Computed values

Compound  Symmetry  System  Theory  Remark  Result
Si-terminated PtSi(011) with subsurface interstitial N  -  axes b < a < c, 1.3 N atoms/nm², most stable site 2.37 to 4.73 Å deep  rev-vdW-DF2  -  greatest distance moved by a host atom 1.00 Å; elastic strain energy stored in the host lattice 1.98 eV
RhAl intermetallic  Pm3̄m, no. 221  Br trapped at a vacancy of Al  r2SCAN  not checked against measurements; the small cell strains the interstitial, raising its energy  base-10 logarithm of the number of vacancies per host atom needed to bind half of the bromine atoms at 100 °C -77.5; base-10 logarithm of the number of vacancies per host atom needed to bind half of the bromine atoms at 400 °C -42.9; base-10 logarithm of the number of vacancies per host atom needed to bind half of the bromine atoms at 800 °C -26.9
initially bare tetragonal SrTiO3(001), TiO2-ended, after replacing 7.4 O per nm² by 2 F each  -  reaction O(surface) + F2(g) → 2 F(surface) + 1/2 O2(g), 1.21 nm² cell  RPBE//r2SCAN+rVV10  not checked against measurements; a rebuilt layer, which a real surface needn't reach; the slab may be too thin  ΔE_r averaged over coverage from 0 to this value -4.94 eV
the reaction RuCl4* → RuCl3* + Cl* on Ru(0001) precovered with 5.9 CH3 per nm²  -  1.02 nm² cell  harmonic transition-state theory on RPBE//rev-vdW-DF2  the saddle has no imaginary mode on a rigid slab; the layer rearranges into a higher form than its reference, and a lower one may exist; may be too fast, as any rise to the separated fragments isn't counted  log10 of the rate constant of the forward reaction in s⁻¹ at 200 °C 10.1; log10 of the rate constant of the forward reaction in s⁻¹ at 300 °C 10.6; log10 of the rate constant of the forward reaction in s⁻¹ at 400 °C 10.9; log10 γ (reaction probability per gas-phase collision with the surface, no blocking by the layer, 300 °C) 0.0
titanium carbide TiC  Fm3̄m, no. 225  vacancy-assisted Os migration, substitutional on the Ti site, paired with V_Ti  RPBE on r2SCAN geometries  not checked against measurements; a lower path may be missing; activation energies built on it missed their lab check  activation energy for migration in three dimensions 5.83 eV; maximum saddle-point energy of the dopant-moving jumps, with the lowest dopant–vacancy pair as zero 5.83 eV
bare a-InGaZnO₄ (amorphous InGaZnO₄) surface  -  band of the rock of CH3 bonded to Al (the lower in wavenumber of 2 such; one mode per cell) at the reacting site after the step AlMe2* → AlMe* + Me* (earlier: AlMe3 monomer dissociates at its bond to Me), computational cell 1.2 nm² in area  PBEsol  not checked against measurements; one small patch, and a learned potential made the glass; the product may have lower forms; rough, from few k-points  IR band intensity per simulation cell (sum over both field directions parallel to the surface) 90 km/mol
bare Au(111) surface  -  ordered monolayer of the phosphonic acid C11H23O3P (R-PO(OH)2 → RPO3H* + ½ H2, R = undec-10-enyl), 1-molecule cell, 3.43 molecules/nm²  rev-vdW-DF2  this kind of calculation missed its lab check; without the herringbone reconstruction  coating thickness t (highest atom of the surface before coating to highest atom of the monolayer, H ignored) 11.7 Å
an O vacancy near the interface of amorphous Y2O3 on amorphous SiO2  -  0.7 Å into the amorphous Y2O3 from interface 1, at a site bonded to 1 Si + 3 Y, Fermi level at the VBM of amorphous Y2O3, against O2 molecules  HSE06  one site in one model; a nearby site is lower; a lower state of another sort isn't counted; not checked against measurements  formation energy (q = +1) 3.60 eV
niobium nitride Nb₄N₃  I4/mmm, no. 139  Ga hopping between interstitial positions  r2SCAN  -  Bader charge of Ga in the lowest-energy configuration -0.85 e; magnetic moment of the gallium atom in the minimum-energy configuration 0 μ_B; relaxation volume in the lowest-energy state 14.0 Å3; shortest Ga–Nb interatomic distance in the most stable configuration 2.37 Å
solid C3H6NSb (SMILES [CH3][Sb]([CH3])[C]#N)  -  molecular crystal, SG C2/c, 4 f.u./primitive cell  PBE0-D4//rev-vdW-DF2  the same calculation in rev-vdW-DF2 missed its lab check on differences between like compounds  energy of sublimation in the static-lattice approximation 87.4 kJ mol⁻¹; heat of sublimation at 298 K 82.9 kJ mol⁻¹; D4 dispersion contribution to the static sublimation energy 59.3 kJ mol⁻¹
an adlayer of atomic O on Al-terminated NiAl(100)  -  1.0 nm² cell  RPBE//rev-vdW-DF2  not checked against measurements; lies above a mixture of thinner and denser layers in rev-vdW-DF2  average formation energy per adsorbed species at 4.0 per square nanometre, relative to O₂ in the gas phase -3.73 eV
unsupported 6-cation-layer (001) slab cleaved from ferroelectric o-ZrO₂ (Pca21)  -  polarization axis c, 1×2 in-plane supercell with 2 OH⁻ bound to the positively poled face and 2 H⁺ to the negatively poled face, 1 Hf replacing Zr per 53 Å² in the latter's outermost cation layer  r2SCAN on r2SCAN+rVV10 geometries  not checked against measurements  solution energy (taking up monoclinic HfO2 and giving off monoclinic ZrO2) 0.045 eV per Hf
bare Pd(111)  -  Cl atom (in Cl3Si; bonded to Si; one of 2 alike) of reacted Si2Cl6 (split into Cl3Si (on Pd), 2 × Cl (on Pd) and ClSi (on Pd)), coverage 0.95 per nm²  r2SCAN ΔSCF on r2SCAN+rVV10 geometries  not checked against measurements; other products may be lower  BE(Cl 2p3/2) + Φ(adsorbate-free surface) − BE(Cl 2p3/2, Cl bonded to Si in Si₂Cl₆ gas) -2.91 eV; Cl 2p3/2 BE shift, initial-state part (adsorbate-free surface WF added, reference: Cl bonded to Si in gas-phase Si₂Cl₆) -0.50 eV; Cl 2p3/2 BE shift due to final-state effects, referenced to Cl bound to Si in Si₂Cl₆ vapor (WF of the adsorbate-free surface added to the BE) -2.41 eV
the reaction Si2H6* → SiH3SiH2* + H* on Mo(321) precovered with 5.4 Si per nm²  -  1.11 nm² cell  rev-vdW-DF2  this method missed its lab check on clean surfaces' barriers  transition-state energy relative to the gas-phase reactant -2.82 eV
α-cristobalite SiO₂(101) surface with 4.9 single silanol groups/nm²  -  reaction Zn-O-H* + SiH3(NiPr2) → Zn-O-SiH3* + HNiPr2 (next cycle's ligand exchange; following O-H* + ZnMe2 → O-ZnMe* + CH4 and then O-ZnMe* + H2O → O-Zn(OH)* + CH4; the grafted Zn is bonded to one O and one OH of the surface), simulation box cross-sectional area: 1.63 nm2  RPBE//r2SCAN+rVV10  r2SCAN+rVV10 missed its lab check on barriers; a barrierless path may exist; a lower path may exist; the reference surface relaxed to a lower form  forward barrier from the adsorbed state 0.56 eV; E_TS relative to the separated reactants 0.68 eV; reverse activation barrier, highest minimum-to-saddle-point rise 0.59 eV; overall barrier for reaction and desorption, taken as the largest uphill energy difference from any earlier to any later state 0.68 eV
Al2O3 on Al0.25Ga0.75N(0001)  -  Ga atom (bonded to 1 F at 1.83 Å and 3 N at 1.92 to 1.93 Å; bonded to the added F; 1.1 Å into the Al0.25Ga0.75N from the interface at the Ga face (0001) of Al0.25Ga0.75N) at a Ga dangling bond (backed by three N) with added F (charge 0; 0.2 Å into the Al0.25Ga0.75N from the interface at the Ga face (0001) of Al0.25Ga0.75N) in a stack  HSE06 ΔSCF  atoms' shifts narrowly missed their lab check; one small model of the interface; the glass has partly ordered  Ga 2p core-level shift relative to the same atom in the defect-free structure 0.73 eV